First-principles data

crystal & symmetry & system & functional & remark & result \\
\hline
(110)-oriented PbCO₂Cl surface & C2/m, monoclinic & 8.3 Å thick & PBEsol & - & ionization potential 6.56 eV \\
Sc₄Ag₂CuAl & R3̄m, rhombohedral & - & HISS & - & density of states within about 0.2 eV of the Fermi level 0.494 states/eV per atom \\
(112̄0)-oriented CaCoNi₂Ga₄ surface & R3̄m, rhombohedral & 8.0 Å thick & MACE-MPA-0 (machine-learned potential) & - & surface energy 1.08 J/m2 \\
LaS2 & Pnma & (100) surface, 8.0 Å film & HSE06 & doubtful: the cells may differ in a second way, such as a distortion that only some of them made, so their differences needn't come from the stated change & computed band gap 2.66 eV \\
Li₂Mg₂BiAs & P4̄m2, tetragonal & tin-on-bismuth substitution (Sn_Bi), 25% Sn substitution & HSE06 & - & computed widest gap near the Fermi level 0.504 eV; computed gap between filled and empty levels 0.000 eV \\
NbW₃Mo₂ & P4/mmm, tetragonal & vanadium-on-tungsten substitution (next to 8 W), 1 in every 12 substituted & r²SCAN & - & substitution energy -0.33 eV \\
NbRh & P4/mmm, tetragonal & antimony-on-rhodium substitution (Sb_Rh), 1 in every 16 substituted & r²SCAN & doubtful & substitution energy 0.07 eV \\
VMoO5 & P4/n & Ge substituting for O (2-fold site), 1 in 20 & PBEsol & - & density of states within about 0.4 eV of the Fermi level 0.358 states/eV per atom; spin polarisation near the Fermi level 35.97 %; net spin moment of the cell 5.982 μB \\
Sn₃Si₄C₃ & P1, triclinic & phosphorus-on-carbon substitution (P_C) (site 3 of 3), 1 in every 9 substituted & HSE06 & - & density of states within about 0.4 eV of the Fermi level 0.142 states/eV per atom \\
MgHg2SSe2 & Cmc21 & (010) surface, 10.9 Å film & r²SCAN & - & surface energy 0.29 J/m2 \\
Li₂MgTiO₄ & I4̄m2, tetragonal & neutral lithium self-interstitial (Liᵢ), 40-atom cell, chemical potentials of the pure elements & r²SCAN & - & formation energy 0.41 eV \\
Y2SiMoO8 & C2 & neutral Y vacancy (site 1 of 2), 24-atom cell & DD-RSH-CAM & doubtful: the result may have an error that comes from the set-up or the analysis & computed widest gap near the Fermi level 2.275 eV \\
Cs₃Rb₂AuBiSb & R3m, rhombohedral & - & PBEsol & - & computed band gap 0.70 eV \\
(100)-oriented CaRh₂GaGe surface & I4mm, tetragonal & 6.2 Å thick & r2SCAN+SOC & - & density of states within about 0.2 eV of the Fermi level 0.622 states/eV per atom \\
Cd₃Hg₂Se₃S₂ & Cm, monoclinic & - & r²SCAN & - & hole mass (harmonic mean over directions) 0.141 m_e; energy of mixing from Cd3Hg2Se5 and Cd3Hg2S5 in the Imm2 structure 6.588 meV/atom \\
LiCa₄B₃N₆ & Im3̄m, cubic & neutral boron vacancy (V_B), calculated in a cell of 28 atoms & TASK & - & net spin moment of the cell 1 μB; largest spin moment on one atom 0.336 μB \\